Simulation summary

r2SCAN run on orthorhombic NbVO4 [#63] (remark: doubtful) finished: electronic DOS in a window of about ±0.4 eV centered on the Fermi energy = 0.386 states/eV per atom